DFT results

TiHfGe2Si2(110) surface (No. 22), 6.5 Å thick by PBEsol => average nearest-neighbor distance 2.490 Å, separation of the film's two opposite outermost atomic planes 6.091 Å, minimum atomic pair distance r_min 2.433 Å
BiSbTe3 (No. 160), two-dimensional (2D) nanosheet, 1-layer by PBE+D3(BJ) => average nearest-neighbor distance 3.051 Å, thickness between the outermost atoms 7.494 Å, unit cell dimension a 4.294 Å
AlGaInSb3(100) surface (No. 44), 8.9 Å thick by PBEsol => average nearest-neighbor distance 2.684 Å, separation of the film's two opposite outermost atomic planes 7.318 Å, minimum atomic pair distance r_min 2.629 Å
K3CsCl4(11-20) surface (No. 166), 9.2 Å thick by PBE => average nearest-neighbor distance 3.120 Å, separation of the film's two opposite outermost atomic planes 7.462 Å, minimum atomic pair distance r_min 3.056 Å
ZnSiN2(11-20) surface (No. 160), 6.1 Å thick by PBEsol => average nearest-neighbor distance 1.749 Å, separation of the film's two opposite outermost atomic planes 5.270 Å, minimum atomic pair distance r_min 1.641 Å
Al3Cu4(100) surface (No. 12), 8.4 Å thick by PBEsol => average nearest-neighbor distance 2.495 Å, separation of the film's two opposite outermost atomic planes 7.318 Å, minimum atomic pair distance r_min 2.475 Å
Sn2CuAu(10-10) surface (No. 164), 14.7 Å thick by PBEsol => average nearest-neighbor distance 2.640 Å, separation of the film's two opposite outermost atomic planes 13.08 Å, minimum atomic pair distance r_min 2.594 Å
AlIn2PAs2(010) surface (No. 8), 8.3 Å thick by LDA => average nearest-neighbor distance 2.426 Å, separation of the film's two opposite outermost atomic planes 6.816 Å, minimum atomic pair distance r_min 2.309 Å
WSiC2(11-20) surface (No. 156), 4.6 Å thick by PBEsol => average nearest-neighbor distance 1.875 Å, separation of the film's two opposite outermost atomic planes 3.308 Å, minimum atomic pair distance r_min 1.780 Å
GeTe, (11-20) slab, around 13 angstroms thick, outermost germanium swapped out for lead by PBE => average nearest-neighbor distance 2.907 Å, thickness between the outermost atoms 11.05 Å, first-neighbor distance from a substitutional site to the film's host atoms 3.016 Å
TiN(001) surface, 6.4 Å thick by PBE => average nearest-neighbor distance 2.064 Å, separation of the film's two opposite outermost atomic planes 4.395 Å, minimum atomic pair distance r_min 1.996 Å
TiSi2, (001) slab, around 8 angstroms thick, outermost titanium swapped out for zirconium by PBEsol => average nearest-neighbor distance 2.549 Å, thickness between the outermost atoms 6.854 Å, first-neighbor distance from a substitutional site to the film's host atoms 2.722 Å
TaGeSi(0001) surface (No. 153), 8.9 Å thick by PBEsol => average nearest-neighbor distance 2.594 Å, separation of the film's two opposite outermost atomic planes 7.048 Å, minimum atomic pair distance r_min 2.524 Å
WGeSi(100) surface (No. 129), 8.1 Å thick by PBEsol => average nearest-neighbor distance 2.573 Å, separation of the film's two opposite outermost atomic planes 6.807 Å, minimum atomic pair distance r_min 2.498 Å
4H-CdI2, two-dimensional (2D) nanosheet, 2L by PBE+D3(BJ) => average nearest-neighbor distance 3.003 Å, thickness between the outermost atoms 10.34 Å, avg. interlayer spacing 6.864 Å
MoTaS4 (No. 8), two-dimensional (2D) nanosheet, 2L by PBE+D3(BJ) => average nearest-neighbor distance 2.424 Å, thickness between the outermost atoms 9.056 Å, avg. interlayer spacing 5.910 Å
CuAl2(100) surface (No. 12), 15.9 Å thick by PBEsol => average nearest-neighbor distance 2.566 Å, separation of the film's two opposite outermost atomic planes 14.79 Å, minimum atomic pair distance r_min 2.455 Å
clinocervantite (SbO2), (001)-oriented surface, 9.1 Å thick by PBEsol (remark: doubtful: the cells may differ in a second way, such as a distortion that only some of them made, so their differences needn't come from the stated change) => average nearest-neighbor distance 2.016 Å, minimum atomic pair distance r_min 1.971 Å
wurtzite CdTe(10-10) surface, 4.0 Å thick by PBEsol => average nearest-neighbor distance 2.750 Å, separation of the film's two opposite outermost atomic planes 2.083 Å, minimum atomic pair distance r_min 2.750 Å
SnGeO4(100) surface (No. 65), 9.7 Å thick by PBEsol => average nearest-neighbor distance 1.910 Å, separation of the film's two opposite outermost atomic planes 9.166 Å, minimum atomic pair distance r_min 1.805 Å
Zr2Hf2Se5Te3 (No. 6), two-dimensional (2D) nanosheet, 1-layer by PBE+D3(BJ) => average nearest-neighbor distance 2.723 Å, thickness between the outermost atoms 3.457 Å, unit cell dimension a 3.789 Å, cell parameter along the b axis 13.12 Å
MgO (Fm-3m), (001) surface, 8.4 Å film by PBEsol => average nearest-neighbor distance 2.097 Å, separation of the film's two opposite outermost atomic planes 6.371 Å, minimum atomic pair distance r_min 2.088 Å
GaSb, (10-10) slab, around 11 angstroms thick, outermost antimony swapped out for phosphorus by PBEsol => average nearest-neighbor distance 2.489 Å, thickness between the outermost atoms 8.400 Å, first-neighbor distance from a substitutional site to the film's host atoms 2.268 Å
SnSSe (No. 12), two-dimensional (2D) nanosheet, 2L by r2SCAN+D3(BJ) => average nearest-neighbor distance 2.614 Å, thickness between the outermost atoms 9.319 Å, avg. interlayer spacing 6.115 Å
CrCuSe2(11-20) surface (No. 160), 3.7 Å thick by PBEsol => average nearest-neighbor distance 2.354 Å, separation of the film's two opposite outermost atomic planes 2.412 Å, minimum atomic pair distance r_min 2.344 Å
Co, (110) slab, around 9 angstroms thick, outermost cobalt swapped out for iridium by PBEsol => average nearest-neighbor distance 2.445 Å, thickness between the outermost atoms 7.499 Å, first-neighbor distance from a substitutional site to the film's host atoms 2.477 Å
In2TeSe (No. 8), two-dimensional (2D) nanosheet, 2L by PBE+D3(BJ) => average nearest-neighbor distance 2.720 Å, thickness between the outermost atoms 14.37 Å, avg. interlayer spacing 8.587 Å
TaSiAs (P4/nmm), (100) surface, 8.7 Å film by PBEsol => average nearest-neighbor distance 2.567 Å, separation of the film's two opposite outermost atomic planes 7.022 Å, minimum atomic pair distance r_min 2.455 Å
NiCoSi2(110) surface (No. 25), 4.4 Å thick by PBE => average nearest-neighbor distance 2.305 Å, separation of the film's two opposite outermost atomic planes 2.337 Å, minimum atomic pair distance r_min 2.264 Å
Sn2SeTe(11-20) surface (No. 166), 8.6 Å thick by PBEsol => average nearest-neighbor distance 2.818 Å, separation of the film's two opposite outermost atomic planes 6.649 Å, minimum atomic pair distance r_min 2.769 Å
GaIn2P2Sb(11-20) surface (No. 156), 6.4 Å thick by PBE => average nearest-neighbor distance 2.538 Å, separation of the film's two opposite outermost atomic planes 5.314 Å, minimum atomic pair distance r_min 2.395 Å
CdHgS2 (R3m), (11-20) surface, 8.4 Å film by PBE => average nearest-neighbor distance 2.505 Å, separation of the film's two opposite outermost atomic planes 6.766 Å, minimum atomic pair distance r_min 2.492 Å